| compound | symmetry | theory | result |
|---|---|---|---|
| BiCl$_{6}$Cs$_{2}$Li | Fm-3m | r2SCAN+rVV10 | nearest neighbours (Li–Cl) 2.55 Å; nearest neighbours (Bi–Cl) 2.70 Å; nearest neighbours (Cs–Cl) 3.71 Å |
| Ag2PbRuCl8 | P-1 | r2SCAN+rVV10 | net magnetic moment 0.00 μB/atom |
| C$_{6}$H$_{4}$ClCu$_{2}$N$_{5}$ | Cc | r2SCAN with spin–orbit coupling | valence spin splitting 20 meV; conduction spin splitting 0.00 meV |
| As1 Br12 Pu7 | R-3 | r2SCAN+U | states at the Fermi level 0.60 per eV per atom |
| GdNi$_{4}$P$_{2}$ | P4$_{2}$/mnm | r2SCAN | bulk modulus 178 GPa |
| Cr$_{3}$GaTe$_{6}$ | P3m1 | HSE06 | calculated band gap 0.00 eV |
| AgTi$_{5}$Zn$_{6}$ | Immm | r2SCAN | log moment slope with log volume 1.18; hydrostatic bulk modulus 112 GPa |
| MgZrRh2 | P4/mmm | r2SCAN | colour CIELAB (L*) 77; colour CIELAB (a*) -1; colour CIELAB (b*) 1; colour CIELAB (C*) 2 |